Calculated properties

perovskite cell of 4 SrTiO₃ units with 3 of its strontium atoms replaced by barium, lowest arrangement found, (001) film at 0% biaxial strain, space group Pm, pseudocubic axes a ≤ b, single domain at 0 K and fixed strain by DFT-PBEsol (remark: the same calculation in r2SCAN+rVV10 missed its lab check; for one orientation of the dopants; seems to include a switch that may be irreversible; the cell is polar, so this may be a frozen ferroelectric's response; omits the quantum motion that keeps real SrTiO3 non-polar) -> out-of-plane dielectric constant between fields of ±1 MV/cm 280, out-of-plane polarization change ΔP⊥ under a field of 1 MV/cm applied in the stiffer sense 5.42 μC cm⁻², capacitive energy density at 1 MV/cm (E ⊥ film plane, stiffer bias direction) 2.51 J/cm³
Si₃N₄ on (001) silicon, Si atom (bonded to 4 N at 1.67 to 1.76 Å; 2.2 Å from the defect's centre; 1.7 Å into the amorphous Si3N4 from the interface) at an N dangling bond (backed by two Si) with added F (charge 0; at the interface) in a stack by PBEsol ΔSCF on HSE06 geometries (remark: atoms' shifts narrowly missed their lab check; one small model of the interface; the frozen core made Si's shifts 12% too large in test molecules) -> change in the same atom's Si 2p binding energy on introducing the defect 0.24 eV, ΔEB^initial(Si 2p) vs. the same atom without the defect 0.31 eV, Si 2p chemical shift due to final-state effects, relative to the same atom in the defect-free system -0.07 eV
elementary step cyclo[C(CHCH₂)CHCHCHCHCH]* → cyclo[C(CHCH)CHCHCHCHCH]* + H* on the Mo(110) surface by r2SCAN+rVV10//rev-vdW-DF2 (remark: not checked against measurements) -> reaction energy E_rxn, non-interacting separate adsorbates -0.33 eV
iridium (Fm3̄m), substrate-free layer, 1.09 nm thick, parallel to the (110) plane, slab of 8 atomic layers, ordered N adlayer (9.5 atoms/nm²) on the top surface, 300 K, transport along [001] by PBEsol + non-self-consistent spin-orbit coupling on rescaled r2SCAN geometries (remark: not checked against measurements; for the clean film: a lower magnetic state may have been missed; for the clean film: functionals differ widely on its moments) -> ballistic conductance relative to the clean film along the same crystal direction 0.803
CdS (P63mc), interstitial Na at the I2 stacking fault on (0001), charge +1 by DFT-r2SCAN (remark: not checked against measurements) -> minimum segregation energy over sites in the planar fault, for the side of the polar fault on which the defect has the lower energy, negative if bound to the fault 0.340 eV, dopant segregation energy at the most favorable site near the fault, taken from the side of the polar fault with the lower dopant energy, negative values meaning segregation is favored 0.005 eV
the reaction cyclo[C(C(C)(CH))CHCHC(CH2)CHCH]* → cyclo[C(C(C)2)CHCHC(CH2)CHCH]* + H* on Ru(0001) by r2SCAN+rVV10//rev-vdW-DF2 (remark: the same calculation in rev-vdW-DF2 missed its lab check) -> activation energy (Ea) relative to the adsorbed reactant state 0.47 eV
an isolated pair of neutral Ni and Te atoms, lowest electronic state found, classical scattering by the repulsive part of the potential, Ni striking Te at rest, by laboratory energy by scalar-relativistic r2SCAN (remark: not checked against measurements) -> nuclear stopping cross-section Sn(E) at E = 146 eV 271 eV Å², nuclear stopping cross-section Sn(E) at E = 438 eV 527 eV Å², nuclear stopping cross-section Sn(E) at E = 1460 eV 962 eV Å², nuclear stopping cross-section Sn(E) at E = 4380 eV 1530 eV Å²
the reaction C6H6* → cyclo[CCHCHCHCHCH]* + H* on Rh(111) by harmonic transition-state theory on optB88-vdW//rev-vdW-DF2 (remark: the same calculation in rev-vdW-DF2 missed its lab check on barriers) -> log10 of the forward rate constant in s⁻¹ at 200 °C 2.1, log10 of the forward rate constant in s⁻¹ at 300 °C 4.1, log10 of the forward rate constant in s⁻¹ at 400 °C 5.5, common logarithm of the rate constant of the back reaction in s⁻¹ per site, at 300 °C and unit coverages 8.9, common logarithm of the reaction probability per molecule striking the surface from the gas at 300 °C 0.0